First-principles data

## MgGa2O4 (space group P2/c, #13), H_{i} defect
derived from HSE06, and from the study of a defect (r2SCAN, against HSE06's band edges) results
H⁺ formation energy at the hydrogen donor level: 2.50 eV

## W3TeSe5 (space group R3m, #160)
r2SCAN+rVV10 results
net spin moment: 0.00 Bohr magnetons per atom

## cubic ZnIn2S4 (space group Fd-3m, #227), (210) slab, against: water
r2SCAN+rVV10 results
remark: edges about 0.9 eV deeper on a face of like energy
IE (semilocal DFT): 6.50 eV
electron affinity (semilocal DFT): 4.58 eV

## CsKNaTlF6 (space group P-1)
HSEsol results
V/N: 18.2 A^3/atom

## Mg2HfTe4 (space group P4122, #91), (110) slab
r2SCAN+rVV10 results
ionization energy: 5.59 eV

## MgZrN2 (space group P3m1, #156)
r²SCAN results
V/N: 12.7 A^3/atom

## Zr2Si (space group I4/mcm, #140), (332) slab
r²SCAN results
work function: 3.91 eV

## ZrZnPb (space group P63/mmc), (21-30) surface
r²SCAN results
surface energy per unit area: 0.56 J/m^2

## Mo6Co5Si2 (space group C2/m, #12)
PBEsol results
density: 9.52 g/cm^3
decomposition energy ΔE_d (compound minus competing phases): -27 meV atom⁻¹
density of states at the Fermi level: 0.81 per eV per atom

## TlLu7Ge4O20 (space group P1, #1), (10-2) slab
r²SCAN results
surface energy per unit area: 1.00 J/m^2

## SrBe3O4 (space group P6322, #182), ion: Cu, by: interstitial, directions: 1
a learned potential (on structures that it relaxed and DFT didn't) results
copper interstitial migration energy along the most favorable pathway (machine-learning potential): 1.34 eV

## Zr3Ti3Pb2B (space group P-62m, #189)
r²SCAN results
enthalpy of formation: -0.42 eV per atom

## FrLi3Al8Sb4Te8 (space group I-4m2)
HSE06 results
theoretical direct band gap: 1.90 eV
theoretical E_gap with SO coupling: 1.67 eV

## SrThSb (space group P4/nmm, #129), (001) slab
r2SCAN+rVV10 results
work function: 1.76 eV

## CaBePF (space group P4/nmm)
HSE06 results
enthalpy of formation: -2.04 eV per atom

## BaAu4Zn6 (space group P-6m2)
r²SCAN results
V/N: 18.7 A^3/atom

## PbMg2O4 (space group P21/c, #14)
r²SCAN results
density: 6.30 g/cm^3
cohesive energy: 4.55 eV per atom

## SbB5As4O20 (space group I-4, #82)
an optimally tuned hybrid (PBE-based) results
tuned fraction of short-range exact exchange: 30.8 %
quadratic spread of the Wannier function used to tune the functional: 1.69 Å²

## ordered In0.5Al0.5S (space group I4/mcm, #140)
r2SCAN+rVV10 results
enthalpy of formation: -0.93 eV per atom

## Na6HgTe3 (space group I4/mmm, #139)
r2SCAN+rVV10 results
density: 4.01 g/cm^3
decomposition energy ΔE_d (compound minus competing phases): 36 meV atom⁻¹
cohesive energy: 2.46 eV per atom

## hexagonal Sb2Te (space group P-3m1, #164)
r2SCAN+D4 results
G: 22 GPa
elastic modulus: 54 GPa

## Al2WO6 (space group P321, #150)
HSE06 results
theoretical direct band gap: 4.06 eV
theoretical E_gap with SO coupling: 4.03 eV

## Li3Zn2Be2Al3S10 (space group Pna21, #33), (110) slab
r²SCAN results
surface energy per unit area: 0.52 J/m^2

## Mg26SiSe27 (space group F-43m)
HSEsol results
theoretical E_gap with SO coupling: 1.51 eV
density: 3.30 g/cm^3
decomposition energy ΔE_d (compound minus competing phases): 71 meV atom⁻¹

## Sc2Ti6WN9 (space group R3m, #160)
r²SCAN results
V/N: 9.9 A^3/atom

## LaGe2 (space group P6/mmm, #191), (21-30) slab
r2SCAN+rVV10 results
surface energy per unit area: 0.75 J/m^2

## RbSr3Cu11GaO16 (space group Cm)
HSE06 results
largest atomic magnetic moment: 0.69 μ_B
μ_0M: 0.03 T
energy change from FM to the most stable non-FM ordering: -102 meV per magnetic atom

## PdPtIn2 (space group Cmcm, #63), (101) slab
r²SCAN results
work function: 4.46 eV

## MnB13C (space group Ima2, #46)
r²SCAN results
enthalpy of formation: -0.04 eV per atom

## Sr4Cd2As2Se3 (space group P-3m1)
r2SCAN+rVV10, harmonic results
frequency of the lowest-lying optic mode at the Brillouin-zone centre (r²SCAN, imaginary taken as negative): 40 cm^-1
max. phonon frequency at q = 0 (r2SCAN, without NAC): 196 cm^-1
lowest phonon frequency at cell-doubling wave vectors from r2SCAN (negative values denote imaginary modes): 23 cm^-1
largest imaginary phonon frequency (r2SCAN, given as negative, 0 if none): 0 cm^-1
maximum phonon frequency (r2SCAN): 208 cm^-1
r²SCAN mean phonon frequency: 120 cm^-1

## LaReIrSi2 (space group I-4m2, #119)
r²SCAN results
incompressibility: 136 GPa

## GaAsSe (space group Pbam, #55)
r²SCAN results
G: 11 GPa
elastic modulus: 27 GPa